Computed values

| formula | space group | system | method | remark | energy of formation [eV/atom] | experiment |
|---|---|---|---|---|---|---|
| Hf<sub>4</sub>ZrN<sub>4</sub> | I4/m | - | GGA-PBEsol | - | -1.7 | - |
| GeBi<sub>2</sub>S<sub>2</sub>Te<sub>2</sub> | Pmm2 | - | r2SCAN+SOC | - | -0.1 | - |
| CaLuCuS3 | Cmcm | - | BEEF-vdW | - | -1.7 | - |
| C<sub>5</sub>H<sub>8</sub>Cl<sub>8</sub>Nb<sub>2</sub>O<sub>5</sub> | P2<sub>1</sub>/c | - | r2SCAN+D3(BJ) | - | -1.1 | - |
| Ba2Al2P2O | I4/mmm | - | MACE-MPA-0 (machine-learned potential) | - | -1.1 | - |
| Rb2MnFeC6N6 | Fm-3m | - | GGA-PBEsol | - | -0.2 | - |
| Sn<sub>5</sub>Ge<sub>10</sub>C | P3m1 | - | SG4 | - | 0.3 | - |
| MgHg4Zn3Se8 | P3m1 | - | GAM | doubtful: it includes the strain energy of another functional's geometry | -0.3 | - |
| ScZrN | P-6m2 | - | rMS-RPBEl | doubtful: it includes the strain energy of another functional's geometry | -1.2 | - |
| BaAuCdGe<sub>2</sub> | I-4m2 | - | r²SCAN | - | -0.5 | - |
| FePd<sub>3</sub>Pt<sub>5</sub> | Imm2 | moments aligned ferromagnetically | GGA-PBEsol | - | -0.1 | - |
| tantalum(IV) sulfide | R-3m | - | DFT-LDA | - | -1.3 | TaS2 (phase not stated): formation enthalpy -84.6 kcal/mol (298 K) |
| Ca<sub>6</sub>Fe<sub>2</sub>O | Fm-3m | - | GGA-PBEsol | - | -0.2 | - |
| TaNb2ReS8 | P-6m2 | - | MS1 | doubtful: it includes the strain energy of another functional's geometry | -0.8 | - |
| Cd3SbI3 | Pm-3m | - | r²SCAN | - | -0.5 | - |
| BaSrPt<sub>2</sub>Ge<sub>6</sub> | Amm2 | - | PET-OMAD-S (machine-learned potential) | - | -0.7 | - |